Simulation summary

When TiTaN2 in #123 is calculated with r2SCAN+rVV10, the calculated density is 10.62 g/cc, the E_hull (compound itself excluded from the hull) is 149 meV atom⁻¹, the energy of cohesion is 7.29 eV per atom and the N(EF) is 0.41 per eV per atom.
We ran r²SCAN on Au7Zn in #225 and found that its calculated density is 17.47 g/cc, its E_hull (compound itself excluded from the hull) is 20 meV atom⁻¹, its energy of cohesion is 3.23 eV per atom and its N(EF) is 0.30 per eV per atom.
When Sn5SbTe4 in #87 is calculated with r2SCAN+rVV10, the calculated density is 6.60 g/cc, the E_hull (compound itself excluded from the hull) is 16 meV atom⁻¹, the energy of cohesion is 3.23 eV per atom and the N(EF) is 0.36 per eV per atom.
When thallium(I) arsenate in #173 is calculated with r²SCAN, the calculated density is 7.25 g/cc, the E_hull (compound itself excluded from the hull) is -91 meV atom⁻¹ and the energy of cohesion is 3.72 eV per atom.
We ran r²SCAN on Cu8HfTi15O40 in #1 and found that its calculated density is 4.99 g/cc, its E_hull (compound itself excluded from the hull) is 69 meV atom⁻¹ and its energy of cohesion is 6.10 eV per atom.
When Fe5B2 in #65 is calculated with r²SCAN, the calculated density is 7.36 g/cc, the E_hull (compound itself excluded from the hull) is 22 meV atom⁻¹, the energy of cohesion is 5.28 eV per atom and the N(EF) is 0.35 per eV per atom.
When TiCuSi in #62 is calculated with r²SCAN, the calculated density is 5.68 g/cc, the E_hull (compound itself excluded from the hull) is -41 meV atom⁻¹, the energy of cohesion is 4.98 eV per atom and the N(EF) is 0.56 per eV per atom.
When Co11RhGa24 in #139 is calculated with r²SCAN, the calculated density is 7.55 g/cc, the E_hull (compound itself excluded from the hull) is 10 meV atom⁻¹, the energy of cohesion is 3.71 eV per atom and the N(EF) is 0.49 per eV per atom.